Computed values

C₈GeSi₇ in P3m1 (-2.25% strain along the [0001] axis, no transverse cell relaxation) was studied in PET-OMat-S (machine-learned potential), where its energy relative to the unstrained cell equals 9.139 meV/atom and its uniaxial stress, positive in tension equals -12.32 GPa. S₂SeTi₃ in P6̄m2 (+0.5% [0001] uniaxial strain) was studied in DFT-PBE, where its energy relative to the unstrained cell equals 0.259 meV/atom and its uniaxial stress, positive in tension equals 1.223 GPa. Within MACE-MPA-0 (machine-learned potential), GeO₄Si in C222₁ (+1% (010) biaxial strain, out-of-plane dimension fixed) is found to have an energy relative to the unstrained cell of 0.424 meV/atom and a mean in-plane stress, positive in tension of 0.436 GPa. Sr2Y2CP2 in P-6m2 (-1.5% uniaxial strain along [1-100]) was studied in PET-MAD-S 1.6 (machine-learned potential), where its energy relative to the unstrained cell equals 1.093 meV/atom and its uniaxial stress, positive in tension equals -0.856 GPa. KTaO3 in Pm-3m (-2% biaxial strain in the (001) plane) was studied in DFT-PBE, where its energy relative to the unstrained cell equals 16.86 meV/atom and its mean in-plane stress, positive in tension equals -10.46 GPa. MgO₂Zn in P3m1 (-1.5% [112̄0] uniaxial strain) was studied in rigid-ion Morse (force field), where its energy relative to the unstrained cell equals 0.779 meV/atom and its uniaxial stress, positive in tension equals -1.430 GPa. Within MACE-MPA-0 (machine-learned potential), an atomically thin sheet of ITl (+4.5% in-plane biaxial strain) is found to have an energy relative to the unstrained cell of 17.67 meV/atom and a mean in-plane stress, positive in tension of 0.868 N/m. Within PET-OMat-S (machine-learned potential), Ge₂N₈Si₃Sn in Pm (-2% [010] uniaxial strain) is found to have an energy relative to the unstrained cell of 5.640 meV/atom and a uniaxial stress, positive in tension of -7.580 GPa. alpha-AuF₆O₂ (-1% [100] uniaxial strain) was studied in r2SCAN+D3(BJ), where its energy relative to the unstrained cell equals 0.356 meV/atom and its uniaxial stress, positive in tension equals -0.318 GPa. zinc-blende GaSb (under biaxial strain of +2% in the (001) plane) was studied in DFT-PBEsol, where its energy relative to the unstrained cell equals 5.196 meV/atom and its mean in-plane stress, positive in tension equals 1.526 GPa. Within DFT (r2SCAN), A15 GeV₃ in Pm3̄n (+3% strain along the [111] axis, no transverse cell relaxation) (remark: doubtful) is found to have an energy relative to the unstrained cell of 8.995 meV/atom. Within PET-OMAD-S+D3(BJ) (machine-learned potential), MgO₈Ta₂Zr in Cm (under biaxial strain of +1% in the (001) plane) is found to have an energy relative to the unstrained cell of 2.070 meV/atom and a mean in-plane stress, positive in tension of 2.696 GPa. Within MACE-MPA-0 (machine-learned potential), AuCuHf₄ in C2/m (under biaxial strain of -1% in the (001) plane) is found to have an energy relative to the unstrained cell of 2.793 meV/atom and a mean in-plane stress, positive in tension of -2.287 GPa. Within PET-OMat-S (machine-learned potential), beta-quartz O₂Si (-0.75% [11̄00] uniaxial strain) is found to have an energy relative to the unstrained cell of 0.301 meV/atom and a uniaxial stress, positive in tension of -0.922 GPa. Within PET-OMat-S (machine-learned potential), CrO₂Pd in C2/m (under biaxial strain of +1.5% in the (001) plane) is found to have an energy relative to the unstrained cell of 4.138 meV/atom and a mean in-plane stress, positive in tension of 3.694 GPa. AsTe in Fm3̄m (+2.4% strain along the [111] axis, no transverse cell relaxation) was studied in DFT-PBEsol, where its energy relative to the unstrained cell equals 3.713 meV/atom and its uniaxial stress, positive in tension equals 2.068 GPa.